Q: What does HSE06 on r2SCAN geometries give for rutile GeO2 (P42/mnm) doped with F on 3.12% of the O sites (2.2×10²¹ cm⁻³) (neutral dopants arranged periodically, fixed undoped r2SCAN cell, without spin-orbit interaction) (remark: not checked against measurements)?
A: The doped-to-undoped band velocity ratio at the Fermi surface, corrected for supercell band folding is 1.03, the Fermi-surface spectral weight of the unfolded band is 97 %, the fraction of the band's weight on fluorine at the Fermi surface is 1.3 % and the replaced-atom character of the undoped band at the Fermi surface is 1.4 %.

Q: What does DFT (PBEsol) give for the band of the rock of CH3 bonded to C (mixed with the rock of CH2 bonded to C and N; the lower in wavenumber of 2 such; one mode per cell) at the reacting site after the step O-H* + Hf(NEtMe)4 → O-Hf(NEtMe)3* + HNEtMe on 2×1-reconstructed (100) face of germanium with each row consisting of identically oriented OH–Ge–Ge–H dimers (A_cell = 1.3 nm²) (remark: not checked against measurements; the product may have lower forms; rough, from few k-points)?
A: The IR intensity per cell summed over both in-plane directions is 2.4 km/mol.

Task: estimate the r2SCAN on r2SCAN+rVV10 geometries result for the reaction La-O + H2 → La-H + H-O of one molecule with one La-O bond in amorphous La2O3 network (one representative bond, d(La–O) = 2.41 Å, forming ∠La–O–La = 104° and 122°, attacked La bound to 7 O, leaving O to 3 La) (remark: barely checked against measurements; a learned potential made the glass; other bonds change too; probably about 0.2 eV too low, to judge by coupled cluster on molecules; the search is unsure in glasses with a metal; the attacked bond doesn't fully break; the product is barely a minimum).
Answer: activation energy E_a from the lowest-energy pre-reaction state at the bond 0.45 eV

Task: estimate the r2SCAN with HSE06 band edges result for a Si atom occupying a P lattice site in ordered Ga0.25Al0.75P (P-43m, no. 215) (atomically ordered alloy) (remark: such peaks were too low in GaN; this method missed its lab check on levels).
Answer: luminescence peak if a centre of charge 0 captures an electron radiatively 1.30 eV

Task: estimate the HISS result for substitutional Pt paired with substitutional S in diamond cubic Si (total magnetic moment 0 μB for q = +2 and 1 μB for q = +1).
Answer: mass-weighted displacement ΔQ between charge states +2 and +1 1.52 amu^½ Å and largest single-atom relaxation between charge states +2 and +1 0.10 Å

Task: estimate the RPBE//rev-vdW-DF2 result for the reaction Ti(CH3)2Cp2* → Ti(CH3)2(Cp)* + (Cp)* on Si-terminated C54-TiSi2(111) precovered with 5.5 I per nm² (lateral cell area: 1.82 nm²) (remark: the surface itself rearranges; DFT didn't follow the whole path; the reactant is unbound in this method, so this means little).
Answer: energy barrier for the surface reaction from the adsorbed initial state 2.07 eV

Q: What does harmonic transition-state theory on optB88-vdW//rev-vdW-DF2 give for the elementary step CHCHCHCHCHCH* → 2CHCHCH* on the Ir(100) surface (remark: the same calculation in rev-vdW-DF2 missed its lab check on barriers)?
A: The log10 of the rate constant of the forward reaction in s⁻¹ at 200 °C is 0.4, the log10 of the rate constant of the forward reaction in s⁻¹ at 300 °C is 2.7, the log10 of the rate constant of the forward reaction in s⁻¹ at 400 °C is 4.4 and the base-10 logarithm of the per-site reverse rate constant in s⁻¹ at 300 °C and unit coverages is -1.3.

Task: estimate the HSE06 hybrid DFT result for a Mg atom occupying a Si lattice site paired with a Mg atom occupying a Si lattice site in 4H-SiC (h and k Si sites, moment 2 μB for q = 0 and 3 μB for q = -1, metastable structure for q = 0) (remark: may be a broken-symmetry spin state; the spin is unsure; such values missed their lab check).
Answer: lattice relaxation energy in charge state 0, starting from the relaxed structure of charge state -1 0.26 eV, electron–phonon coupling strength (Huang–Rhys factor) in charge state 0, from the geometry of charge state -1 3.9, effective vibrational energy ħΩ of the charge 0 state along the 0/-1 configuration coordinate 53 meV, lattice relaxation energy in charge state -1, starting from the relaxed structure of charge state 0 0.28 eV, electron–phonon coupling strength (Huang–Rhys factor) in charge state -1, from the geometry of charge state 0 4.2 and effective vibrational energy ħΩ of the charge -1 state along the 0/-1 configuration coordinate 57 meV

Q: What does LAK on r2SCAN geometries give for a Ga atom (bonded to 4 O; 3.03 Å from the defect) at interstitial H (charge -1; as a hydroxyl; nearest metals Zn at 2.5 Å, Zn at 2.5 Å, Zn at 2.6 Å, Zn at 2.6 Å and Zn at 2.9 Å) in a-GaZnO (Ga:Zn = 1:5) (remark: such values missed their lab check; a learned potential made the glass; it may ionize in a larger cell; metals trap two of the electrons, and in HSE06 such forms are almost never as stable as charge +1; includes a lasting rearrangement of the glass)?
A: The nuclear quadrupole coupling constant C_Q of ⁷¹Ga is -16.0 MHz.

Task: estimate the transition-state theory on r2SCAN+rVV10 with rev-vdW-DF2's prefactor result for a single S adatom on bare tetragonal W2N(001), of the β-Mo2N type (remark: this method missed its lab check on barriers; the slab's magnetism may be an artefact; the surface is metastable, as it has a lower form).
Answer: jump rate per path in the next-easiest direction after the easiest at 25 °C 2.2e-16 s⁻¹, jump rate per path in the next-easiest direction after the easiest at 100 °C 1e-10 s⁻¹, jump rate per path in the next-easiest direction after the easiest at 250 °C 0.00028 s⁻¹ and jump rate per path in the next-easiest direction after the easiest at 400 °C 1.0 s⁻¹

Q: What does r2SCAN+rVV10//rev-vdW-DF2 give for the dissociation of adsorbed Si3H8 into adsorbed SiH3SiH2 and SiH3 on Si-terminated Mo3Si(110) with 5.9 preadsorbed I atoms per nm² (lateral cell area: 1.35 nm²) (remark: the same calculation in rev-vdW-DF2 missed its lab check on clean surfaces' barriers; it may split as it lands; the layer rearranges into a higher form than its reference, and a lower one may exist; no saddle, and the path may rise further)?
A: The ΔE_max of the proposed path vs. adsorbed reactant is 1.68 eV.

Q: What does PBEsol on r2SCAN geometries give for an extra Sb atom in amorphous Si3N4 (charge 0, mean over cells' lowest sites) (remark: not checked against measurements; a learned potential made the glass; charge or spin leaves the guest in some cells; the guest binds to a flaw of the glass in some cells; this method may prefer other sites)?
A: The dissolution energy relative to bulk Sb is 2.76 eV and the E_sol vs. isolated Sb atom is -0.34 eV.

Q: What does RPBE on rescaled r2SCAN geometries give for an interstitial P atom in Al (Fm-3m, no. 225) (PH3/H2 atmosphere at 1 bar per gas, in the absence of compound formation) (remark: not checked against measurements)?
A: The log10 of the equilibrium concentration of dissolved P in atoms per host atom at 100 °C is -29.9, the log10 of the equilibrium concentration of dissolved P in atoms per host atom at 400 °C is -15.8 and the log10 of the equilibrium concentration of dissolved P in atoms per host atom at 800 °C is -9.2.

Task: estimate the HSE06 hybrid DFT result for Cl on O's site in amorphous InGaZnO4 (at an O site originally bonded to Ga at 1.90 Å, Zn at 2.13 Å, In at 2.18 Å, In at 2.25 Å) (remark: a learned potential made the glass; not checked against measurements; one site in one model; includes a lasting rearrangement of the glass).
Answer: Fermi level, counted upwards from the conduction band minimum, at which the ion takes two electrons and parts into a neutral O vacancy and a distant ion (charge +1) 0.67 eV

Task: estimate the r2SCAN meta-GGA result for interstitial O in InAl3P4 (P-43m) (an ordered alloy).
Answer: nearest-neighbour distance d_NN of O (neighbour: P), charge 0 1.61 Å and nearest-neighbour distance d_NN of O (neighbour: Al), charge -2 1.88 Å

Q: What does spin-polarized r2SCAN+rVV10 on geometries relaxed without spin give for the RuAl/Al0.67Sc0.33N/RuAl stack in short circuit ((0001)-oriented wurtzite film, Ru-terminated (001) electrodes) (8 cation planes thick, ordered alloy with zigzag chains of the rarer cation, CsCl-type RuAl strained to fit the film, abrupt single-domain model, polarized from bottom to top, with one N moved from the film's outermost layer into the electrode at the top interface, one per 83 Å², neutral cell) (remark: not checked against measurements; the electrode is strained by up to 5.5%)?
A: The film-to-electrode N transfer energy ΔE is 3.12 eV.

Task: estimate the r2SCAN+rVV10 result for GaEt3 adsorbed on bare Cu(100) (coverage 0.99 per nm², intact) (remark: partly dissociated, with a bond stretched by over 18%).
Answer: substrate deformation energy E_def,sub 0.13 eV, energy cost of distorting the adsorbate from its free geometry to its adsorbed geometry 2.04 eV, adsorbate-surface interaction energy E_int at the adsorbed geometry -3.75 eV and nonlocal vdW term of the adsorption energy -0.76 eV

Q: What does ωB97M-V/SMD//B3LYP-D4 with no outer waters give for the aqueous [La(C6H4O2)2(H2O)5]⁻ ion (distorted capped square antiprismatic, singlet, ligand bound by 4 phenolic O; ligand, in any protonation state: catecholate)?
A: The highest occupied MO energy is -7.074 eV, the LUMO level (possibly a diffuse orbital) is 0.574 eV, the solvation energy ΔE_solv in implicit solvent is -312.8 kJ mol⁻¹ and the μ (center-of-mass origin) is 7.41 D.

Q: What does PBE0-D3(BJ) on r2SCAN+rVV10 geometries give for the reaction Si-O + HBr → Si-Br + H-O of one molecule with one Si-O bond in borophosphosilicate glass with three B and two P to 14 Si (modelled as Si28B6P4O75) (at one 1.6 Å bond picked for a low product, with the attacked Si bonded to 4 O, and the leaving O to 1 B and 1 Si at an angle of 140° to the bond) (remark: the same calculation in r2SCAN+rVV10 missed its lab check on reaction energies; the glass is a bond-switching model)?
A: The E(product) − E(empty glass) − E(free molecule) is -0.22 eV.

Task: estimate the r2SCAN meta-GGA result for a Cu atom occupying a Zn lattice site paired with a Si atom occupying a Zn lattice site in wurtzite ZnO (P63mc, no. 186) (charge +1, C1 symmetry, local vibrational mode: the 5th highest of 6, mostly of atoms other than the defect's Si, in a phonon gap) (remark: its lab check passed, but had no case like this).
Answer: ν_harm 335 1/cm and harmonic frequency with the defect's ²⁸Si replaced by ³⁰Si 335 1/cm

Task: estimate the PW6B95-D3(BJ)//ωB97X-D3(BJ) result for MoH(O)2Br + H2 → MoH2(O)2 + HBr (gas-phase protonolysis) (remark: the same calculation in ωB97M-V missed its lab check on transition metals' reaction enthalpies).
Answer: ΔH_rxn at 298 K 147.1 kJ mol⁻¹

Task: estimate the DFT-LDA result for Al-doped tetragonal (P42/nmc) Hf0.75Zr0.25O2 with Al on 6.25% of cation sites and compensating vacancies on 1.56% of O sites (zero external stress, random alloy modelled by one Hf23Zr7Al2O63 SQS) (remark: not checked against measurements; the tetragonal cell is distorted, and is tetragonal only on average; the cell is held, and may deform if free).
Answer: one third of the trace of the optical dielectric tensor 5.14

Task: estimate the HSE06 on r2SCAN+rVV10 geometries result for polar orthorhombic (Pca21) HfO2 with Y on 12.5% of the cation sites and compensating vacancies on 3.12% of the O sites ((111) film at -2% biaxial strain, one quasi-random Hf28Y4O62 cell, lowest unconstrained path found for polarization reversal in 32 formula units) (remark: not checked against measurements).
Answer: ΔE_sw (switching barrier) 61.0 meV per formula unit

Q: What does HSE06 hybrid DFT give for an Al atom occupying a Zr lattice site paired with a N atom occupying an O lattice site in monoclinic ZrO2 (charge +1, spin 1/2, on the O site with 3 Zr at a mean 2.09 Å, about C1 symmetry, nucleus: Zr with 7 O at 2.01 to 2.37 Å, 2.97 Å from the atom with the most spin) (remark: this charge is never the stable one; the isotropic part is numerically unsure by about 3 MHz; the isotropic part lacks core polarization)?
A: The zirconium-91 principal hyperfine coupling (smallest in magnitude) is -2.76 MHz, the A(⁹¹Zr) principal value (middle in magnitude) is -2.90 MHz and the ⁹¹Zr principal hyperfine coupling constant of largest magnitude is -7.92 MHz.

Task: estimate the harmonic transition-state theory on RPBE//rev-vdW-DF2 result for CH3CH(CH3)CH3* dissociating to CH3CH(CH2)CH3* + H* on Al/Cu-terminated η2-CuAl(001) (b < c < a) (remark: the reactant is unbound in this method, so this means little).
Answer: log10 of the rate constant of the forward reaction in s⁻¹ at 200 °C -3.9, log10 of the rate constant of the forward reaction in s⁻¹ at 300 °C -1.1 and log10 of the rate constant of the forward reaction in s⁻¹ at 400 °C 0.8

Q: What does HSE06 hybrid DFT give for an O vacancy whose neighbors include 2 N in place of 2 O, near the interface of a-SiO2 on a-InGaZnO4 (in the amorphous InGaZnO4, 0.8 Å away from interface 1) (remark: one site in one model; involves a charge at which two N have bonded as N2 or its anion)?
A: The total spin magnetization in charge state +5 is 1 μB and the Hirshfeld spin on the main spin-bearing atom, Si, q = +5 is 0.65 μB.

Task: estimate the r2SCAN+rVV10//rev-vdW-DF2 result for the reaction SiH3N(CH3)2* → N(CH3)2* + SiH3* on Ni-terminated δ-Ni2Si(100) (axes b < a < c) precovered with 3.8 N(CH3)2 per nm² (1.05 nm² cell) (remark: the same calculation in rev-vdW-DF2 missed its lab check on clean surfaces' barriers; the surface itself rearranges; the layer rearranges into a higher form than its reference, and a lower one may exist; the barrier may be too high, as the path starts above the reactants' lowest state; may include the slab's own magnetism).
Answer: energy barrier for the surface reaction from the adsorbed initial state 1.77 eV

Q: What does PBE0-D3(BJ)/SMD//B3LYP-D4 give for the aqueous oxidation of the Si-H bond of Si(CH3)3-H (a cluster model of hydrogen-rich SiC or SiCO) by H2O2 (etchant conc. 1 M, single-step oxidation, 3 added explicit H₂O) (remark: this method missed its lab check; B3LYP-D4 and ωB97M-V disagree, so the saddle may be misplaced)?
A: The Gibbs free energy of activation ΔG‡ at 25 °C for the greatest climb from the reactants or any previously reached minimum is 130.1 kJ mol⁻¹ and the log10 of the Eyring rate constant per bond (s⁻¹) at 25 °C and 1 M etchant is -10.0.

Q: What does r2SCAN on HSE06 geometries give for a S atom occupying a N lattice site paired with a Si atom occupying an Al lattice site in wurtzite AlN (P63mc, no. 186) (charge +1, spin 1/2, about Cs symmetry, nucleus: N with 1 Si at 1.77 Å and 3 Al at 1.91 to 1.94 Å, 1.77 Å from the atom with the most spin, mean of 2 alike) (remark: in a test radical the isotropic part was over 25% off the all-electron value)?
A: The isotropic hyperfine parameter A_iso of ¹⁴N is 38.4 MHz and the ¹⁴N anisotropic hyperfine constant b (A∥ = a + 2b) is 3.33 MHz.

Q: What does rev-vdW-DF2 give for the decomposition of chemisorbed or physisorbed Al(CH3)2ClF to surface-bound Al(CH3)2F and Cl on Al/Ru-terminated RuAl(110) (remark: this method missed its lab check; an adsorbate has partly split)?
A: The energy barrier for the surface reaction from the adsorbed initial state is 0.05 eV.

Task: estimate the RPBE on r2SCAN geometries result for vacancy-mediated migration of Mo in Al3Nb (I4/mmm, no. 139) (from substitutional Mo on the Al sublattice plus an Al vacancy, the most stable pair having Mo on an Nb site) (remark: not checked against measurements; an upper bound; activation energies built on it missed their lab check).
Answer: migration barrier within the (001) plane 1.56 eV, upper limit on the migration energy for diffusion in all three dimensions 1.81 eV and E_saddle,max (solute hops) − E_min (solute–vacancy pair) 1.30 eV

Q: What does HSE06 hybrid DFT give for a Ti atom occupying a Hf lattice site paired with an O-site vacancy in ferroelectric orthorhombic HfO2 (charge +1, spin 1/2, on the O site with 4 Hf at a mean 2.18 Å, about C1 symmetry, nucleus: O with 2 Hf at 2.03 to 2.09 Å and 1 Ti at 2.04 Å, 2.04 Å from the atom with the most spin) (remark: the electron may be partly the host's own)?
A: The ¹⁷O isotropic hyperfine coupling constant is 2.24 MHz, the axial component of the ¹⁷O hyperfine tensor, (A∥ − A_iso)/2 is -2.28 MHz, the eQV_zz/h at the ¹⁷O nucleus is 1.49 MHz, the η is 0.77, the Voronoi spin population of the atom is 0.015 electrons and the p-projected spin magnetization within the atom's PAW sphere is 0.001 electrons.